When MgWIr2 in P4/mmm is calculated with r²SCAN, with independent particles, the optical constant k of the film at 365 nm is 2.94 and the real part of the film's complex refractive index at 365 nm is 2.72.